First-principles data

Compound & Space group & Method & Result \\
\hline
NaMg$_2$GaTe$_4$ & #31 & r2SCAN+rVV10 & volume 33.7 Å³/atom \\
Sb$_{23}$O$_{30}$F$_3$ & #8 & r2SCAN+rVV10 & formation energy per atom -1.42 eV/atom \\